Simulation summary

When one impact of a neutral 15 eV Ar atom on Cl-passivated 2×1 Si(100) surface with each dimer atom capped by a single Cl (incident along the normal, aimed at a point 0.1 Å from the middle of the widest gap between the top atoms, on a line that passes 1.90 Å from Si 1.2 Å below the top and 0.15 Å from Si 2.5 Å below the top, slab at 0 K, depths below the host's highest atom, negative above it) is calculated with r2SCAN molecular dynamics (remark: one trajectory, not a mean), the projectile depth in the 533.4 fs snapshot is -4.95 Å.